Calculated properties

* Al₂Mg₃Pd₄ [P3̄m1]: SevenNet-0 (machine-learned potential) bulk modulus 108 GPa
* Al₂CoPt₆ [Fmmm]: EAM (force field) bulk modulus 236 GPa